Simulation summary

[WC] rhombohedral Lu2AsBi (R-3m), (0001) in-plane biaxial strain of -1.2%: D(E) averaged from about 0.2 eV below to about 0.2 eV above EF = 0.194 states/eV per atom, Fermi velocity averaged over the Fermi surface = 6.900 10⁵ m/s
[r2SCAN meta-GGA] tetragonal W2TiZrSi2 (P4mm): D(E) averaged from about 0.2 eV below to about 0.2 eV above EF = 0.604 states/eV per atom
[r2SCAN meta-GGA] tetragonal ZnIr2Zr (P4/mmm), +1.5% (110) biaxial strain, out-of-plane dimension fixed: D(E) averaged from about 0.2 eV below to about 0.2 eV above EF = 0.227 states/eV per atom, Fermi velocity averaged over the Fermi surface = 5.927 10⁵ m/s, energy difference ΔE with respect to the unstrained lattice = 10.83 meV per atom, mean in-plane normal stress in the tension-positive convention = 7.234 GPa
[r2SCAN meta-GGA] CaCoRuGe2 (I-4m2): D(E) averaged from about 0.2 eV below to about 0.2 eV above EF = 0.548 states/eV per atom, directionally averaged bare plasma frequency = 3.665 eV, Drude ħω_p (ab-plane component) = 3.349 eV, ħω_p,c = 4.226 eV, ⟨ρλ⟩ (orientational average) = 15.03 10⁻¹⁶ Ω m², resistivity–mean free path product in the basal plane = 17.42 10⁻¹⁶ Ω m²